First-principles data

magnesium scandium hafnium nitride (MgSc2HfN4) (P2/m, no. 10); r2SCAN with spin–orbit coupling; valence spin splitting 0.00 meV; valence spin splitting coefficient α 0.00 eV Å; conduction spin splitting 0.00 meV; conduction spin splitting coefficient α 0.00 eV Å
SrCaYBiO6 (P-4n2, no. 118); r2SCAN with spin–orbit coupling; valence spin splitting 0.00 meV; conduction spin splitting 0.00 meV
LiGaCl3 (Pnma); r2SCAN with spin–orbit coupling; valence spin splitting 0.00 meV; valence spin splitting coefficient α 0.00 eV Å; conduction spin splitting 0.00 meV; conduction spin splitting coefficient α 0.00 eV Å
Ba2SnOF6 (Cc, no. 9); r2SCAN with spin–orbit coupling; valence spin splitting 0.00 meV; conduction spin splitting 0.00 meV
indium tantalum oxide (InTa3O9) (P2_1/m, no. 11); r2SCAN with spin–orbit coupling; valence spin splitting 0.00 meV; valence spin splitting coefficient α 0.00 eV Å; conduction spin splitting 0.00 meV; conduction spin splitting coefficient α 0.00 eV Å
LaAs3O9 (Cmcm, no. 63); r2SCAN with spin–orbit coupling; valence spin splitting 0.00 meV; valence spin splitting coefficient α 0.00 eV Å; conduction spin splitting 0.00 meV; conduction spin splitting coefficient α 0.00 eV Å
FrAuS2 (Cmcm); r2SCAN with spin–orbit coupling; valence spin splitting 0.00 meV; valence spin splitting coefficient α 0.00 eV Å; conduction spin splitting 0.00 meV; conduction spin splitting coefficient α 0.00 eV Å
AgV3O8 (P-3m1); r2SCAN with spin–orbit coupling; valence spin splitting 0.00 meV; valence spin splitting coefficient α 0.00 eV Å; conduction spin splitting 0.00 meV; conduction spin splitting coefficient α 0.00 eV Å
TlPbBr2Cl (Cmcm); r2SCAN with spin–orbit coupling; valence spin splitting 0.00 meV; valence spin splitting coefficient α 0.00 eV Å; conduction spin splitting 0.00 meV; conduction spin splitting coefficient α 0.00 eV Å
Cs3Ca2Br4Cl3 (Immm); r2SCAN with spin–orbit coupling; valence spin splitting 0.00 meV; valence spin splitting coefficient α 0.00 eV Å; conduction spin splitting 0.00 meV; conduction spin splitting coefficient α 0.00 eV Å
lithium copper oxide (LiCu3O2) (Ibam, no. 72); r2SCAN with spin–orbit coupling; valence spin splitting 0.00 meV; valence spin splitting coefficient α 0.00 eV Å; conduction spin splitting 0.00 meV; conduction spin splitting coefficient α 0.00 eV Å
barium strontium calcium telluride (Ba3SrCa2Te6) (C2/m, no. 12); r2SCAN with spin–orbit coupling; valence spin splitting 0.00 meV; valence spin splitting coefficient α 0.00 eV Å; conduction spin splitting 0.00 meV; conduction spin splitting coefficient α 0.00 eV Å
TlCdCl3 (thallium cadmium trichloride) (Pnma, no. 62); r2SCAN with spin–orbit coupling; valence spin splitting 0.00 meV; valence spin splitting coefficient α 0.00 eV Å; conduction spin splitting 0.00 meV; conduction spin splitting coefficient α 0.00 eV Å
BaSb2O6 (barium metaantimonate) (Fddd, no. 70); r2SCAN with spin–orbit coupling; valence spin splitting 0.00 meV; valence spin splitting coefficient α 0.00 eV Å; conduction spin splitting 0.00 meV; conduction spin splitting coefficient α 0.00 eV Å
C19H13NO (P-1, no. 2); r2SCAN with spin–orbit coupling; valence spin splitting 0.00 meV; valence spin splitting coefficient α 0.00 eV Å; conduction spin splitting 0.00 meV; conduction spin splitting coefficient α 0.00 eV Å
lithium gallium tungsten oxide (LiGaW2O8) (P2/c, no. 13); r2SCAN with spin–orbit coupling; valence spin splitting 0.00 meV; valence spin splitting coefficient α 0.00 eV Å; conduction spin splitting 0.00 meV; conduction spin splitting coefficient α 0.00 eV Å
rubidium sodium gallium phosphide (RbNa8Ga3P6) (Pnma, no. 62); r2SCAN with spin–orbit coupling; valence spin splitting 0.00 meV; valence spin splitting coefficient α 0.00 eV Å; conduction spin splitting 0.00 meV; conduction spin splitting coefficient α 0.00 eV Å
GeSb4Se7 (P-3m1, no. 164); r2SCAN with spin–orbit coupling; valence spin splitting 0.00 meV; valence spin splitting coefficient α 0.00 eV Å; conduction spin splitting 0.00 meV; conduction spin splitting coefficient α 0.00 eV Å
CaAl2GeO6 (C2/c, no. 15); r2SCAN with spin–orbit coupling; valence spin splitting 0.00 meV; valence spin splitting coefficient α 0.00 eV Å; conduction spin splitting 0.00 meV; conduction spin splitting coefficient α 0.00 eV Å
potassium thallium indium bromide (K2Tl3InBr6) (C2/m, no. 12); r2SCAN with spin–orbit coupling; valence spin splitting 0.00 meV; valence spin splitting coefficient α 0.00 eV Å; conduction spin splitting 0.00 meV; conduction spin splitting coefficient α 0.00 eV Å
K3As2Br9 (P-3m1); r2SCAN with spin–orbit coupling; valence spin splitting 0.00 meV; valence spin splitting coefficient α 0.00 eV Å; conduction spin splitting 0.00 meV; conduction spin splitting coefficient α 0.00 eV Å
AuAlTe2 (P1); r2SCAN with spin–orbit coupling; valence spin splitting 7 meV; valence spin splitting coefficient α 0.31 eV Å; conduction spin splitting 24 meV; conduction spin splitting coefficient α 0.40 eV Å
Ca2CoNbO6 (P21/c); r2SCAN with spin–orbit coupling; valence spin splitting 0.00 meV; valence spin splitting coefficient α 0.00 eV Å; conduction spin splitting 0.00 meV; conduction spin splitting coefficient α 0.00 eV Å
CaPbMgCl6 (P-31c); r2SCAN with spin–orbit coupling; valence spin splitting 0.00 meV; valence spin splitting coefficient α 0.00 eV Å; conduction spin splitting 0.00 meV; conduction spin splitting coefficient α 0.00 eV Å